Simulation summary

r2SCAN+rVV10 predicts that H2O adsorbed on a full inhibitor layer of acetylacetone (enol) (bound by Hacac + OH* → C5H7O2* + H2O; 2.5 per nm²) on disordered RuO2 layer on Ru(0001), with 3.8 OH per nm² (a model of ruthenium's native oxide) (1.57 nm² supercell) (remark: one patch of a glass that a learned potential made) has a shortest distance from the molecule's O to the surface's Ru of 2.15 Å, a shortest distance from the molecule's H to the surface's O of 1.48 Å, a maximum O-H bond elongation upon adsorption of 6 % and a net Bader charge of the adsorbed molecule of 0.12 e.
r2SCAN+rVV10 predicts that H2O adsorbed on a full inhibitor layer of diethyl sulfide (bound by Et2S → C2H5S* + C2H5*; 2.5 per nm²) on clean Ru(0001) (1.57 nm² supercell) (remark: the reference surface relaxed to a lower form) has a shortest distance from the molecule's O to the surface's Ru of 2.30 Å, a shortest distance from the molecule's H to the surface's S of 2.44 Å and a net Bader charge of the adsorbed molecule of -0.01 e.